crystal & symmetry & theory & result \\
\hline
AlIn$_{2}$P$_{3}$ & Imm2, No. 44 & GGA-PBEsol & minimum optical phonon frequency ω$_{min}$ at the Γ point (imaginary modes negative) 68.34 cm⁻¹ \\
Al$_{2}$GaN$_{3}$ & P3m1, No. 156 & GGA-PBEsol & minimum optical phonon frequency ω$_{min}$ at the Γ point (imaginary modes negative) 145.4 cm⁻¹; mean clamped-ion dielectric constant 5.011 \\